{"formula": "Sr₂CuO₄(001) slab", "sg": "#139", "case": "t_film = 6.0 Å", "xc": "LDA", "remark": "doubtful", "mean density of states in a window of roughly ±0.2 eV centred on EF [states/eV per atom]": 0.415}